Calculated properties

a free-standing (001) film of 6 cation layers cut from polar orthorhombic (Pca21) ZrO2 (polar axis c, with 1 × (O replaced by NH) on each face per 27 Å² cell, faces named by its polarization as cut) was studied in HSE06 on r2SCAN+rVV10 geometries (remark: not checked against measurements; the film left that phase as it relaxed, and what it became depends on the search; sensitive to the arrangement of H), where its vacuum level on the side the polarization points toward minus that on the opposite side equals 0.00 eV.

a free-standing (100) slab of polar orthorhombic (Pca21) Hf$_{0.5}$Zr$_{0.5}$O$_{2}$ with 6 cation layers (P$_{s}$ along c, interleaved Hf and Zr atomic layers, double-sided NH$_{3}$ adsorption, 2 per side per 26 Å² cell) was studied in HSE06 on r2SCAN+rVV10 geometries (remark: not checked against measurements; sensitive to the arrangement of H), where its vacuum level on the side the polarization points toward minus that on the opposite side equals -0.72 eV and its ionization potential change ΔI compared with the bare slab (bulk valence band top to vacuum level, both faces averaged) equals -3.45 eV.